Simulation summary

| Formula | Symmetry | Case | Theory | Remark | ΔE_f [eV] |
|---|---|---|---|---|---|
| UOTe | P4/nmm | neutral Te vacancy, 24-atom cell, from the pure elements | r2SCAN | doubtful: it includes the strain energy of another functional's geometry | 1.05 |
| In3 La3 Pt2 Rh1 | P31m | neutral indium vacancy (VIn), 27-atom host supercell, chemical potentials taken from the elemental phases | r2SCAN | - | 1.95 |
| ordered Si₀.₅Ge₀.₃Sn₀.₂ | Imm2 | neutral germanium-on-tin antisite (GeSn) (next to 2 Ge and 2 Si), 30-atom host supercell, chemical potentials taken from the elemental phases | r2SCAN | - | -0.30 |
| Cu1 Nb3 Ru4 | I4/mmm | neutral copper-on-niobium antisite (CuNb) (14-fold site), 32-atom host supercell, chemical potentials taken from the elemental phases | GAM | doubtful: it includes the strain energy of another functional's geometry | 1.31 |
| Ca2 P3 Rh7 Sc1 | I4̄m2 | neutral phosphorus vacancy (VP) (4-fold site), 26-atom host supercell, chemical potentials taken from the elemental phases | HSE06 | doubtful: it includes the strain energy of another functional's geometry | 3.34 |
| Mn1 O6 W1 Zn2 | R3 | neutral manganese-on-zinc antisite (MnZn) (6-fold site), 40-atom host supercell, chemical potentials taken from the elemental phases | PBEsol | not the ground state | 0.18 |
| CoPdNi2 | Cm | neutral Co-on-Pd antisite, 36-atom cell, from the pure elements | MACE-MPA-0 (machine-learned potential) | - | 0.02 |
| ordered AlAs₀.₇₅Sb₀.₂₅ | Amm2 | neutral aluminum vacancy (VAl) (site 2 of 5), 48-atom host supercell, chemical potentials taken from the elemental phases | optB88-vdW | doubtful: it includes the strain energy of another functional's geometry | 2.66 |
| Al2 La1 Pt3 | Cmcm | neutral lanthanum self-interstitial (Laᵢ), 24-atom host supercell, chemical potentials taken from the elemental phases | optB88-vdW | doubtful: it includes the strain energy of another functional's geometry | 2.92 |
| Ba1 P2 Rh2 | I4/mmm | neutral barium vacancy (VBa), 25-atom host supercell, chemical potentials taken from the elemental phases | HSE06 | doubtful: it includes the strain energy of another functional's geometry | 2.30 |
| Se10 Sn2 Ta1 Ti2 | P3m1 | neutral tin vacancy (VSn) (site 1 of 2), 45-atom host supercell, chemical potentials taken from the elemental phases | optB88-vdW | doubtful: it includes the strain energy of another functional's geometry | 2.83 |
| Ca2 Mg1 P3 Pt7 | I4̄m2 | neutral platinum vacancy (VPt) (site 4 of 4), 26-atom host supercell, chemical potentials taken from the elemental phases | r2SCAN | - | 1.81 |
| cesium auride oxide | P6₃/mmc | neutral oxygen vacancy (VO), 30-atom host supercell, chemical potentials taken from the elemental phases | r2SCAN | - | 3.82 |
| In1 Pd3 Sn4 Sr2 | P4̄m2 | neutral indium self-interstitial (Inᵢ), 30-atom host supercell, chemical potentials taken from the elemental phases | HSE06 | doubtful: it includes the strain energy of another functional's geometry | 0.67 |
| Al1 Ta2 | I4₁/amd | neutral tantalum vacancy (VTa) (next to 4 Al and 8 Ta), Al-rich limit, 24-atom supercell | BEEF-vdW | doubtful: it includes the strain energy of another functional's geometry | 2.36 |
| Ni2 P1 Si1 Y1 | I4mm | neutral silicon-on-nickel antisite (SiNi), 25-atom host supercell, chemical potentials taken from the elemental phases | PBEsol | - | 1.88 |
| La2AsSe | I41/amd | neutral Se vacancy, 32-atom cell, from the pure elements | SevenNet-l3i5 (machine-learned potential) | - | 4.43 |
| Bi3 Cu1 Ti2 | P4̄m2 | neutral copper-on-bismuth antisite (CuBi) (8-fold site), 24-atom host supercell, chemical potentials taken from the elemental phases | BLYP | doubtful: it includes the strain energy of another functional's geometry | 0.18 |
| Al3 As1 P1 Sb1 | C222 | neutral antimony vacancy (VSb) (site 2 of 2), 72-atom host supercell, chemical potentials taken from the elemental phases | LDA | doubtful: it includes the strain energy of another functional's geometry | 2.24 |
| ordered HgS₀.₅Se₀.₅ | I4̄2d | neutral mercury vacancy (VHg), 32-atom host supercell, chemical potentials taken from the elemental phases | PBEsol | - | 2.10 |
| Sc2SiO5 | I41/amd | neutral Si vacancy, 32-atom cell, from the pure elements | SevenNet-0 (machine-learned potential) | doubtful | 15.59 |
| Mn1 Pt7 | I4/mmm | neutral platinum vacancy (VPt) (site 1 of 3), Mn-rich limit, 32-atom supercell | PET-OMat-S (machine-learned potential) | - | 0.77 |
| La1 Mg2 Si2 | P4/mmm | neutral silicon-on-magnesium antisite (SiMg), 40-atom host supercell, chemical potentials taken from the elemental phases | MS1 | doubtful: it includes the strain energy of another functional's geometry | 1.45 |
| C1 Ge1 Ti2 | R3̄m | neutral carbon self-interstitial (Cᵢ), 28-atom host supercell, chemical potentials taken from the elemental phases | PET-OMAD-S (machine-learned potential) | - | 1.48 |